Relaxed structures from a DFT study of Ag at the Σ11 (113)[1-10] symmetric tilt grain boundary in fcc Rh

They can include metastable forms and reference structures, such as a clean host or a free molecule. Learned potentials proposed many of the starting structures, and made any amorphous part.

A bicrystal and its third vector (AgRh167), relaxed in r2SCAN:
168
Lattice="9.4061 4.4566 0 0 8.9132 0 0 0 27.7657" pbc="T T T"
Rh 1.342 3.24 0
Rh 4.03 3.24 0
Rh 6.717 3.24 0
Rh 2.686 7.698 0
Rh 5.373 7.697 0
Rh 8.061 7.697 0
Rh 9.405 12.153 0
Rh 1.342 5.672 1.267
Rh 4.03 5.672 1.267
Rh 6.718 5.672 1.268
Rh 9.404 5.671 1.267
Rh 2.686 10.128 1.268
Rh 5.373 10.128 1.267
Rh 8.06 10.128 1.268
Rh -0.001 3.654 2.323
Rh 2.686 3.655 2.325
Rh 5.373 3.654 2.323
Rh 1.342 8.111 2.326
Rh 4.03 8.111 2.326
Rh 6.717 8.111 2.326
Rh 8.061 12.567 2.326
Rh 1.343 1.632 3.507
Rh 2.686 6.088 3.507
Rh 5.374 6.088 3.507
Rh 8.061 6.089 3.509
Rh 4.03 10.546 3.508
Rh 6.717 10.545 3.509
Rh 9.404 10.545 3.507
Rh 1.342 4.055 4.645
Rh 4.03 4.055 4.645
Rh 6.716 4.055 4.643
Rh 2.686 8.511 4.644
Rh 5.374 8.512 4.644
Rh 8.062 8.512 4.643
Rh 9.404 12.968 4.644
Rh 2.686 2.032 5.792
Rh 1.342 6.487 5.789
Rh 4.03 6.487 5.789
Rh 6.718 6.489 5.791
Rh 9.405 6.489 5.79
Rh 5.373 10.946 5.791
Rh 8.06 10.946 5.791
Rh 2.686 4.463 6.937
Rh 5.374 4.462 6.935
Rh 8.064 4.464 6.94
Rh 1.342 8.919 6.934
Rh 4.03 8.919 6.934
Rh 6.714 8.92 6.94
Rh 9.404 8.919 6.935
Rh 1.342 2.439 8.085
Rh 4.03 2.439 8.085
Rh 2.686 6.892 8.08
Rh 5.373 6.895 8.077
Rh 8.059 6.897 8.083
Rh 6.719 11.353 8.083
Rh 9.405 11.351 8.077
Rh 1.34 4.87 9.224
Rh 4.031 4.87 9.225
Rh 6.717 4.871 9.226
Rh 9.399 4.871 9.223
Rh 2.686 9.326 9.221
Rh 5.379 9.328 9.223
Rh 8.061 9.327 9.226
Rh 2.686 2.835 10.381
Rh 5.375 2.842 10.37
Rh 1.344 7.293 10.363
Rh 4.027 7.293 10.363
Rh 6.712 7.29 10.372
Rh 9.402 7.299 10.369
Rh 8.066 11.746 10.372
Rh 1.325 0.81 11.51
Rh 2.686 5.26 11.541
Rh 5.376 5.278 11.545
Rh 8.061 5.275 11.546
Rh 4.047 9.723 11.509
Rh 6.716 9.732 11.546
Rh 9.402 9.735 11.545
Rh 1.329 3.278 12.61
Rh 4.042 3.279 12.61
Rh 6.721 3.255 12.612
Rh 0.008 7.721 12.612
Rh 2.686 7.662 12.601
Rh 5.364 7.722 12.613
Rh 8.057 7.712 12.612
Rh 1.327 5.682 13.881
Rh 4.044 5.682 13.881
Rh 6.715 5.686 13.881
Rh 9.348 5.688 13.881
Ag 2.686 10.094 13.882
Rh 5.429 10.145 13.882
Rh 8.062 10.143 13.881
Rh 1.329 3.278 15.156
Rh 4.042 3.278 15.156
Rh 6.721 3.255 15.154
Rh 0.007 7.721 15.153
Rh 2.685 7.661 15.164
Rh 5.363 7.721 15.153
Rh 8.056 7.712 15.154
Rh 2.686 5.261 16.223
Rh 5.376 5.279 16.219
Rh 8.061 5.276 16.218
Rh 6.716 9.733 16.218
Rh 9.402 9.736 16.219
Rh 1.325 0.81 16.255
Rh 4.046 9.724 16.254
Rh 2.686 2.835 17.383
Rh 5.375 2.842 17.395
Rh 1.344 7.293 17.402
Rh 4.027 7.293 17.402
Rh 6.711 7.29 17.393
Rh 9.402 7.299 17.395
Rh 8.066 11.746 17.393
Rh 1.34 4.869 18.541
Rh 4.031 4.869 18.541
Rh 6.717 4.87 18.539
Rh 9.398 4.87 18.543
Rh 2.686 9.324 18.544
Rh 5.379 9.327 18.543
Rh 8.061 9.326 18.539
Rh 1.342 2.439 19.68
Rh 4.029 2.439 19.68
Rh 2.685 6.893 19.685
Rh 5.373 6.895 19.688
Rh 8.059 6.897 19.682
Rh 6.718 11.354 19.682
Rh 9.404 11.352 19.688
Rh 2.686 4.463 20.828
Rh 5.374 4.462 20.83
Rh 8.063 4.464 20.825
Rh 1.341 8.919 20.831
Rh 4.03 8.919 20.831
Rh 6.714 8.921 20.825
Rh 9.403 8.919 20.83
Rh 2.686 2.031 21.974
Rh 1.342 6.487 21.977
Rh 4.03 6.486 21.977
Rh 6.717 6.488 21.975
Rh 9.405 6.488 21.975
Rh 5.373 10.945 21.975
Rh 8.06 10.945 21.975
Rh 1.342 4.056 23.12
Rh 4.029 4.056 23.12
Rh 6.715 4.056 23.122
Rh 2.686 8.512 23.121
Rh 5.374 8.513 23.121
Rh 8.062 8.513 23.122
Rh 9.403 12.969 23.121
Rh 1.342 1.632 24.259
Rh 2.685 6.088 24.259
Rh 5.373 6.088 24.259
Rh 8.06 6.089 24.257
Rh 4.029 10.545 24.259
Rh 6.716 10.545 24.257
Rh 9.404 10.545 24.259
Rh 2.686 3.654 25.441
Rh 5.372 3.653 25.443
Rh 1.342 8.11 25.44
Rh 4.03 8.11 25.44
Rh 6.717 8.11 25.441
Rh 9.405 8.109 25.443
Rh 8.061 12.566 25.441
Rh 1.342 5.672 26.499
Rh 4.03 5.672 26.499
Rh 6.718 5.672 26.498
Rh 9.404 5.671 26.498
Rh 2.686 10.128 26.498
Rh 5.373 10.128 26.498
Rh 8.06 10.128 26.498

A bicrystal and its third vector (AgRh71), relaxed in r2SCAN:
72
Lattice="4.0312 4.4566 0 -4.0312 4.4566 0 0 0.0002 27.8022" pbc="T T T"
Rh -1.344 3.239 0.001
Rh 1.344 3.236 0.001
Rh 0 7.693 0.001
Rh 0 1.212 1.267
Rh -1.344 5.669 1.268
Rh 1.344 5.668 1.267
Rh -2.687 3.65 2.325
Rh 0 3.65 2.325
Rh 2.688 3.651 2.327
Rh -1.343 1.628 3.509
Rh 1.344 1.628 3.51
Rh 0 6.085 3.509
Rh -1.344 4.052 4.646
Rh 1.344 4.052 4.646
Rh 0 8.509 4.646
Rh 0 2.027 5.792
Rh -1.344 6.486 5.793
Rh 1.344 6.484 5.793
Rh -2.688 4.459 6.936
Rh 0 4.459 6.936
Rh 2.688 4.459 6.949
Rh -1.344 2.435 8.082
Rh 1.346 2.435 8.085
Rh -0.002 6.892 8.085
Rh -0.003 0.41 9.222
Rh -1.344 4.862 9.224
Rh 1.347 4.866 9.222
Rh -0.003 2.838 10.373
Rh -1.344 7.275 10.396
Rh 1.347 7.295 10.373
Rh -2.7 5.27 11.516
Rh 0.013 5.27 11.516
Rh 2.687 5.257 11.542
Rh -1.344 3.201 12.615
Rh 1.329 3.285 12.624
Rh 0.015 7.741 12.624
Rh -0.041 1.223 13.902
Ag -1.344 5.637 13.902
Rh 1.384 5.68 13.902
Rh -1.344 3.201 15.189
Rh 1.329 3.285 15.18
Rh 0.015 7.742 15.18
Rh -2.701 5.27 16.288
Rh 0.013 5.271 16.288
Rh 2.687 5.257 16.262
Rh -0.003 2.838 17.431
Rh -1.344 7.276 17.408
Rh 1.347 7.295 17.431
Rh -0.003 0.41 18.582
Rh -1.344 4.863 18.58
Rh 1.347 4.867 18.582
Rh -1.344 2.435 19.722
Rh 1.346 2.436 19.72
Rh -0.002 6.892 19.72
Rh -2.688 4.459 20.868
Rh 0 4.459 20.868
Rh 2.687 4.459 20.855
Rh 0 2.027 22.012
Rh -1.344 6.486 22.011
Rh 1.344 6.484 22.012
Rh -1.344 4.052 23.158
Rh 1.344 4.053 23.158
Rh 0 8.509 23.158
Rh -1.344 1.628 24.295
Rh 1.344 1.628 24.295
Rh 0 6.085 24.295
Rh -2.687 3.65 25.479
Rh 0 3.65 25.479
Rh 2.688 3.651 25.477
Rh 0 1.212 26.537
Rh -1.344 5.67 26.536
Rh 1.344 5.668 26.537

A bicrystal and its third vector (AgRh23), relaxed in r2SCAN:
{"group": "Pm", "cell": {"a": 2.687, "b": 27.905, "c": 4.655, "beta": 106.78}, "sites": [["Ag", "1a", 0.1349, 0, 0.2718], ["Rh", "1b", 0.8622, 0.5, 0.7256], ["Rh", "2c", 0.0447, 0.1701, 0.0911], ["Rh", "2c", 0.1352, 0.4546, 0.2719], ["Rh", "2c", 0.227, 0.2925, 0.4555], ["Rh", "2c", 0.3167, 0.1273, 0.6351], ["Rh", "2c", 0.4088, 0.4168, 0.819], ["Rh", "2c", 0.4994, 0.2513, 0.0004], ["Rh", "2c", 0.5902, 0.0885, 0.1823], ["Rh", "2c", 0.6819, 0.3742, 0.3653], ["Rh", "2c", 0.7728, 0.2104, 0.5471], ["Rh", "2c", 0.8669, 0.0471, 0.7358], ["Rh", "2c", 0.954, 0.3337, 0.9094]]}
